DFT results

r2SCAN predicts that a Si atom occupying an Al lattice site (next to 8 Al and 4 Ti) in tetragonal TiMoAl6 [P4/mmm, No. 123] (substitution level 1/24) has a lattice constant a of 3.781 Å, a unit cell dimension c of 8.416 Å, an avg. dopant–NN distance (12 neighbors) of 2.755 Å and a ΔV_atom/V_atom of -0.609 %.